First-principles data

(10-14)-oriented CoCl₂ surface, reaction Co(HCOO)* + Cl* → Co vacancy + CoCl(HCOO)(g) at a top Co atom (originally bonded to 5 Cl), 1.49 nm^2 surface supercell by ωB97M-V//r2SCAN+rVV10 (remark: not checked against measurements) -> ΔE_des of the etch product 3.10 eV
(10-14)-oriented MgCl₂ surface, reaction Mg(hfac)* + Cl* → Mg vacancy + MgCl(hfac)(g) at a top Mg atom (originally bonded to 5 Cl), 1.56 nm^2 surface supercell by HSE06-D3(BJ)//r2SCAN+rVV10 (remark: not checked against measurements) -> ΔE_des of the etch product 2.66 eV